A-gadolinium oxide, (11-20) plane strained biaxially by +0.8% by DFT (r2SCAN) (remark: doubtful) → electron effective mass 0.73 m0
CsPo [Pbam], +3% biaxial strain in the (001) plane, other dimensions held by TASK → electron effective mass 1.34 m0
trigonal NaCuCdS2 [P3m1], pressure: 4.5 GPa by r²SCAN+rVV10 → electron effective mass 0.20 m0
zinc aluminate spinel [Fd-3m], -0.5% strain applied along the [110] axis by LAK → electron effective mass 0.38 m0
hexagonal tungsten diselenide (WSe2) [P-6m2], pressure: 0.5 GPa by GFN1-xTB (tight binding) → electron effective mass 0.59 m0
rhombohedral Pb3CdSnTe5 [R3m], (0001)-plane biaxial strain: +1.6%, cell clamped out of plane by DFT (r2SCAN) → electron effective mass 0.14 m0
monoclinic Cs4NaLiB2P4 [Cm] by DFT-PBEsol → electron effective mass 0.51 m0
ZrMo2O8 [P-3m1], +1% uniaxial strain along [1-100] by r²SCAN+D3(BJ) (remark: doubtful: it relaxed to a cell whose proportions differ from the given one's by over 8%) → electron effective mass 0.89 m0
orthorhombic Na2SnBr4 [Cmmm] by DFT (LDA) → electron effective mass 0.47 m0
trigonal Ca2ZnO3 [P-3m1] by DFT (LDA) → electron effective mass 0.38 m0
Be2Sn2P3As [C2] by vdW-DF2 → electron effective mass 0.34 m0
monoclinic sulfur dioxide (SO2) [Cc] by r²SCAN+D3(BJ) → electron effective mass 2.82 m0
monoclinic GeClBr [C2/m] by DFT (LDA) → electron effective mass 0.44 m0
rhombohedral MgBe2Zn2S5 [R3m], (10-10) plane strained biaxially by -2% by DFT-PBEsol → electron effective mass 0.43 m0
monoclinic C6BrCl2N3O6 [C2], pressure: 1.5 GPa by r²SCAN+D3(BJ)-ATM (remark: doubtful) → electron effective mass 6.41 m0
monoclinic SiH2Br2 [C2/c] by HSE06+D3 (remark: doubtful) → electron effective mass 0.81 m0
orthorhombic SnClI [Pnma] by GLLB-SC → electron effective mass 0.50 m0
monoclinic ruthenium tetroxide (RuO4) [C2/c], (100)-plane biaxial strain: -3%, cell clamped out of plane by r²SCAN+D3(BJ) → electron effective mass 2.27 m0
monoclinic ordered Ba0.25Ca0.75O3 [C2] by vdW-DF3-opt2 → electron effective mass 2.63 m0
rhombohedral Mg2LaTaO6 [R-3], +2% strain applied along the [11-20] axis by hybrid DFT (HSE06) → electron effective mass 0.91 m0
orthorhombic Au2GeSe3 [Cmc21], (100) plane strained biaxially by -1.5% by r²SCAN+D3(BJ) → electron effective mass 0.35 m0
cubic barium stannate [Pm-3m] by DFT-PBEsol → electron effective mass 0.16 m0; vs measured: BaSnO3 (cubic perovskite, Pm-3m): electron mass 0.36 m_e (film, 7.6e+20 carriers per cm³, heavily n-type doped, nonparabolic band)
trigonal Cd7BeS6Se2 [P3m1] by TASK → electron effective mass 0.23 m0
COTe [R3m], -1% uniaxial strain along [11-20] by r²SCAN+D3(BJ) (remark: doubtful) → electron effective mass 1.07 m0